DFT results

Formula	Space group	Functional	Remark	Electronic heat conductivity λe at 300 K by the Wiedemann–Franz–Lorenz law [W m-1 K-1]	Ratio of bulk to shear moduli (K/G)	Longitudinal elastic wave velocity (vl) [km/s]	Shear sound velocity [km/s]	Average sound velocity [km/s]	Debye temperature (ΘD) [K]	κL,min [W m-1 K-1]
YPt2B	P6222, #180	DFT-r2SCAN	metallic, and in good metals electrons carry most of the heat	11	3.12	4.42	2.09	2.36	277	0.75